Calculated properties

Within PET-OMat-S (machine-learned potential), thallium sodium sulfide (Tl3NaS2) (space group P-4m2) is found to have a formation energy of -0.43 eV per atom.
Ta4Al23 intermetallic (space group P63/mmc) was studied in HSE06 hybrid DFT, where its calculated VBM–CBM gap equals 0.00 eV.
Within N12, SnTeS4 (space group P2/m) (shear strain of +4.5% between the [100] and [010] directions) is found to have a calculated smallest direct gap of 1.281 eV.
Ba4Nb2O9 (space group P63/m) was studied in SevenNet-l3i5 (machine-learned potential), where its volume per atom equals 18.4 Å³ per atom.